DFT results

## a-InGaZnO4 cooled at a rate of 270 × 10¹² K/s, In atom (bonded to 5 O; 3.47 Å from the defect) at an O vacancy holding one H (charge +1; as H on metal; the missing O was bonded to 2 In and 2 Ga; nearest metals Ga at 1.9 Å, In at 2.2 Å, Ga at 2.6 Å, In at 2.8 Å and In at 3.5 Å)
DFT (r2SCAN) results
remark: not checked against measurements; a learned potential made the glass; without the cell's charged background, about 0.2 eV higher per unit of positive charge; with the core hole its sign may differ
initial-state In 1s core-level binding energy shift relative to the In average in the defect-free film: 0.01 eV
initial-state indium 1s core-electron binding energy minus that of the same atom without the defect: -0.10 eV